{"compound": "V_O near the a-Al2O3/1L-WSe2 interface", "system": "3.8 Å deep in the a-Al2O3 layer measured from interface 2, bonded to 3 Al", "method": "HSE06+D3(BJ)", "remark": "one site in one model; one charge is only metastable; not converged with the cell's size; a lower structure may be missing; this method missed its lab check", "E_t − E_V (+2/+1, ML WSe2) [eV]": 2.13, "(+2/+1) transition level below the conduction band minimum of monolayer WSe2 [eV]": -0.38, "defect level (+2/+1) above E_V of a-Al2O3 [eV]": 4.41, "CTL (+2/+1) depth below the a-Al2O3 CBM [eV]": 1.03}